According to r2SCAN meta-GGA, weberite-type Y3TaO7 in C222_1 has a hole self-trapping energy of 0.67 eV and a depth of the self-trapped hole's level of 1.91 eV.
According to r²SCAN+rVV10, Si16S31 in P1 has a hole self-trapping energy of 0.75 eV and a depth of the self-trapped hole's level of 1.56 eV.
According to r2SCAN meta-GGA, LiNbWO6 in P-42_1m has a hole self-trapping energy of 0.36 eV and a depth of the self-trapped hole's level of 1.33 eV.
At the r2SCAN meta-GGA level, Na2Ge2O5 in P2_1/c shows a hole self-trapping energy of 1.04 eV and a depth of the self-trapped hole's level of 2.31 eV.
According to r2SCAN meta-GGA, Cs3Cu2Cl5 in Pnma has a hole self-trapping energy of 0.69 eV and a depth of the self-trapped hole's level of 1.54 eV.
According to r2SCAN meta-GGA, Cs3K9B24O40Br4 in Cm has a hole self-trapping energy of 0.57 eV and a depth of the self-trapped hole's level of 2.06 eV.
At the r2SCAN meta-GGA level, Be3Hf2O7 in P-42_1m shows a hole self-trapping energy of 0.88 eV and a depth of the self-trapped hole's level of 3.26 eV.
According to r²SCAN+rVV10, BN in R3m (remark: no self-trapped carrier was found) has a hole self-trapping energy of 0.00 eV.
According to r²SCAN+rVV10, Ba9(AsO5)(AsO4)5 in P1 has a hole self-trapping energy of 1.51 eV and a depth of the self-trapped hole's level of 3.04 eV.
At the r2SCAN meta-GGA level, Zn5GeF12 in C2/m shows a hole self-trapping energy of 1.51 eV and a depth of the self-trapped hole's level of 3.14 eV.
According to r2SCAN meta-GGA, LiSrBiMoO6 in Pna2_1 has a hole self-trapping energy of 0.53 eV and a depth of the self-trapped hole's level of 1.20 eV.
According to r²SCAN+rVV10, B10O9N4 in Amm2 (remark: no self-trapped carrier was found) has a hole self-trapping energy of 0.00 eV.
According to r²SCAN+rVV10, GaVSi7O18 in P1 has a hole self-trapping energy of 0.88 eV and a depth of the self-trapped hole's level of 2.13 eV.
At the r2SCAN meta-GGA level, MgS in F-43m shows a hole self-trapping energy of 0.22 eV and a depth of the self-trapped hole's level of 0.94 eV.
At the r²SCAN+rVV10 level, YPS4 in I4_1/acd shows a hole self-trapping energy of 0.18 eV and a depth of the self-trapped hole's level of 0.92 eV.
At the r2SCAN meta-GGA level, Zn(OH)F in Pnma shows a hole self-trapping energy of 0.53 eV and a depth of the self-trapped hole's level of 1.68 eV.
At the r2SCAN meta-GGA level, ThSiO4 in I41/amd shows a hole self-trapping energy of 0.43 eV and a depth of the self-trapped hole's level of 1.63 eV.
According to r²SCAN+rVV10, AlSi2B4O5N4(OH) in P1 (remark: no self-trapped carrier was found) has a hole self-trapping energy of 0.00 eV.
At the r2SCAN meta-GGA level, α-Al2O3 in R-3c shows a hole self-trapping energy of 0.81 eV and a depth of the self-trapped hole's level of 2.33 eV.
According to r2SCAN meta-GGA, Ca10(O2)(PO4)6 in P-3 has a hole self-trapping energy of 1.63 eV, a depth of the self-trapped hole's level of 3.17 eV and a depth of the level of a hole self-trapped on O of 3.17 eV.
At the r2SCAN meta-GGA level, Na4Al3Ge3O12(OH) in R3c shows a hole self-trapping energy of 1.61 eV and a depth of the self-trapped hole's level of 3.20 eV.
At the r2SCAN meta-GGA level, Ca2Sc2O5 in Cmcm shows a hole self-trapping energy of 0.65 eV and a depth of the self-trapped hole's level of 1.81 eV.
According to r²SCAN+rVV10, Na3ScCl6 in P1 has a hole self-trapping energy of 1.02 eV and a depth of the self-trapped hole's level of 2.74 eV.
According to r2SCAN meta-GGA, SrAl4O6 in P-31c has a hole self-trapping energy of 0.95 eV and a depth of the self-trapped hole's level of 2.32 eV.
At the r2SCAN meta-GGA level, antiferrodistortive SrTiO3 shows a hole self-trapping energy of 0.17 eV and a depth of the self-trapped hole's level of 0.94 eV.
At the r2SCAN meta-GGA level, Dy10TiSi9O34 in Cm shows a hole self-trapping energy of 1.47 eV and a depth of the self-trapped hole's level of 3.15 eV.
At the r2SCAN meta-GGA level, MgIn2GeN4 in I-42m (remark: no self-trapped carrier was found) shows a hole self-trapping energy of 0.00 eV.
At the r2SCAN meta-GGA level, orthorhombic perovskite SrHfO3 in Pnma shows a hole self-trapping energy of 0.55 eV and a depth of the self-trapped hole's level of 1.62 eV.
At the r2SCAN meta-GGA level, YF3 in P-3c1 shows a hole self-trapping energy of 1.52 eV and a depth of the self-trapped hole's level of 4.42 eV.
According to r2SCAN meta-GGA, SiPoO4 in I4_1/amd has a hole self-trapping energy of 0.34 eV and a depth of the self-trapped hole's level of 1.98 eV.
According to r2SCAN meta-GGA, Li3CuCl4 in Pmn2_1 has a hole self-trapping energy of 0.45 eV and a depth of the self-trapped hole's level of 1.02 eV.
At the r²SCAN+rVV10 level, (COS)(PF5)7 in P3m1 shows a hole self-trapping energy of 0.45 eV and a depth of the self-trapped hole's level of 1.09 eV.